According to rev-vdW-DF2//r²SCAN+rVV10, the reaction NMe2* + H* → HNMe2 (ligand's removal by adsorbed hydrogen; following HNMe2 → NMe2* + H*) on bare W(110) surface (1.13 nm² cell) (remark: not checked against measurements; its electronic state is in doubt) has an activation energy of the reverse reaction starting from the adsorbed products of 0.81 eV. At the RPBE//r²SCAN+rVV10 level, the ligand transfer F* + AlCl(CH3)2 → CH3* + AlFCl(CH3), which hands CH3 to a top Si atom (originally bonded to 3 O and 1 F) on (101) surface of α-cristobalite SiO2 with 4.9 F/nm² (1.63 nm² cell) (remark: r2SCAN+rVV10 missed its lab check on barriers; a higher saddle may lie on the way) shows an E_a,rev (from the adsorbed products) of 1.60 eV. At the ωB97M-V//r²SCAN+rVV10 level, the etch step (*N)3Si(NH2) + HCl(g) → (*N)2SiCl(NH2) + *NH (HCl breaking the Si-N back bond) on amorphous Si3N4 with 4.3 NH2 and 4.3 NH per nm² (at a site where one Si atom starts bonded to N at 1.73, N at 1.73, N at 1.79, N at 1.79 Å, 1.16 nm² cell) (remark: r2SCAN+rVV10 missed its lab check on barriers; a higher saddle may lie on the way; its edge-sharing tetrahedra may be unusually reactive; one patch of a glass that a learned potential made; one site of one small amorphous model; the saddle covers only a later part of the step; the saddle covers only part of the step; the surface is metastable, as it has a lower form) shows a reverse reaction barrier of 0.10 eV. At the HSE06-D3(BJ)//r²SCAN+rVV10 with a ωB97M-V cluster correction level, the etch step (*Si)3SiBr + Cl(g) → Si-Cl-Si, with the radical bridging the two atoms whose bond has parted (Cl• breaking the Si-Si back bond) on Si(111) with every top Si atom bearing a single Br (1.15 nm² cell) (remark: r2SCAN+rVV10 missed its lab check on barriers; a higher saddle may lie on the way; a lower path may exist; any barrier to the etchant's arrival is left out; semilocal DFT tends to lower or remove radicals' barriers; the saddle covers only a later part of the step; the saddle covers only part of the step) shows an activation energy of the reverse reaction, measured from an intermediate of 0.26 eV. At the HSE06 level, an O vacancy near the interface of SiO2 on Si0.5Ge0.5(001) strained to Si (5.7 Å into the amorphous SiO2 from interface 1, total charge 0, reaction: Si-Si + HF → Si-F + H-Si) (remark: one path at one site in one model; not checked against measurements) shows an E_a,rev of 3.86 eV. According to r²SCAN+rVV10, oxygen vacancy (V_O) in the vicinity of the HfO2/Si(001) interface (6.5 Å into the amorphous HfO2 from interface 1, the upper (001) face of Si against HfO2, total charge 0, reaction: the O vacancy + H2 → 2 H on its cations) (remark: one path at one site in one model; the H2 is bound to the site; a doubtful saddle; no saddle lies above both ends; not checked against measurements) has an E_a,rev of 1.94 eV. According to HISS, an O vacancy near the interface of orthorhombic Hf0.5Zr0.5O2(100) on amorphous SiO2 (0.6 Å into the amorphous SiO2 from interface 1, total charge +2, reaction: H in the O vacancy + H on a nearby anion → the vacancy + H2) (remark: one path at one site in one model; the climb out of an intermediate well exceeds this barrier; more than one step, with one saddle converged; the products have a lower arrangement; not checked against measurements) has an E_a,rev of 0.52 eV. According to LC-ωPBE, an O vacancy near the interface of amorphous Al2O3 on amorphous SiO2 (0.9 Å into the amorphous SiO2 from interface 1, total charge 0, reaction: Si-Si + a free H atom → Si• + H-Si, or a bridge of H) (remark: one path at one site in one model; not checked against measurements) has an E_a,rev of 0.34 eV. At the HSE06+D3(BJ) level, an O vacancy near the interface of amorphous SiO2 on monolayer MoS2 (4.5 Å into the amorphous SiO2 from interface 1, total charge 0, reaction: Si-Si + H2O → Si-OH + H-Si) (remark: one path at one site in one model; may include a change elsewhere in the stack; the products have a lower arrangement; not checked against measurements) shows an E_a,rev of 2.76 eV. At the r²SCAN+rVV10 level, a Ge dangling bond backed by two Si and one Ge near the interface of SiO2 on relaxed Si0.75Ge0.25(001) (1.4 Å into the Si0.75Ge0.25 from interface 1, total charge 0, reaction: Ge• + H2O → Ge-OH + H) (remark: one path at one site in one model; the released atom ends up bonded, not free; more than one step, with one saddle converged; the products have a lower arrangement; not checked against measurements) shows an E_a,rev of 0.84 eV. According to RPBE//r²SCAN+rVV10, the reaction CH3* + H* → CH4(g) (recombinative desorption) at facing atoms of two dimer rows (Si-CH3 and Ge-H) on Si(001)-2×1, otherwise clean (2.36 nm² cell) (remark: r2SCAN+rVV10 missed its lab check on barriers; a bare dimer is flat rather than buckled in some state; a spin crossing wasn't calculated; a structure isn't fully relaxed) has an E_a,rev (from adsorbed products) of 1.17 eV. At the r²SCAN+rVV10 level, the etch step *TiI + *I → TiI2(g) (the Ti is an adatom, and takes I from the terrace) on (0001) surface of titanium carrying 3.4 I per nm² on the terrace (1.19 nm² cell) (remark: not checked against measurements; r2SCAN+rVV10's magnetism here may be an artefact; the product is barely a minimum; the saddle may be that of another motion) shows an E_a,rev (from the adsorbed products) of 0.02 eV. According to r²SCAN, oxygen vacancy (V_O) in the vicinity of the GeO2/Ge(001) interface (0.6 Å into the amorphous GeO2 from interface 1, total charge 0, reaction: among the atoms of Ge-Ge + NH3, a step that breaks N-H and forms Ge-H) (remark: one path at one site in one model; a more direct path may be much lower; an end point may not be fully relaxed; not checked against measurements) has an E_a,rev of 0.33 eV. At the RPBE//r²SCAN+rVV10 level, the etch step *In + *AsH2 + HF(g) → *In-F + AsH3(g) (HF turning AsH2 into AsH3; once the site has reacted with 2 HF) on bare (110) surface of InAs (1.57 nm² cell) (remark: not checked against measurements; a higher saddle may lie on the way; the saddle covers only a later part of the step; the saddle covers only part of the step) shows a reverse barrier height measured from the adsorbed product state of 0.05 eV. At the HISS level, dangling bond on a silicon atom with two Si and one O nearest neighbors, in the vicinity of the HfSiO4/Si(001) interface (0.7 Å into the Si from interface 1, the upper (001) face of Si against HfSiO4, total charge +1, reaction: Si-H + H on an anion → bare Si + H2) (remark: one path at one site in one model; the same calculation in HSE06 missed its lab check) shows an E_a,rev of 0.11 eV. At the rev-vdW-DF2//r²SCAN+rVV10 level, the etch step *Ta + *OH + HCl(g) + H2O(g) → *Ta-Cl + H2O(g) + H2O(g) (HCl turning OH into H2O, with H2O as the proton's relay) on amorphous Ta2O5 slab terminated with OH at an areal density of 4.7 nm⁻² (at a site with one Ta that starts bonded to O at 1.90, O at 1.90, O at 1.90, O at 2.04, O at 2.09 and O at 2.10 Å, 1.27 nm² cell) (remark: not checked against measurements; a higher saddle may lie on the way; one patch of a glass that a learned potential made; the saddle covers only a later part of the step; the saddle covers only part of the step; the surface is metastable, as it has a lower form) shows a reverse barrier height measured from the adsorbed product state of 0.07 eV.